Simulation summary

We ran r²SCAN+rVV10 on In2Cd2HgBr6 in P2/m and found that its interband part of Im ε(ω) at a photon energy of 3 eV is 1.7 and its interband part of Im ε(ω) at a photon energy of 5 eV is 6.1.
When SrMgAu4Zn2 in R-3m is calculated with r2SCAN, the D(E_F) is 0.34 per eV per atom.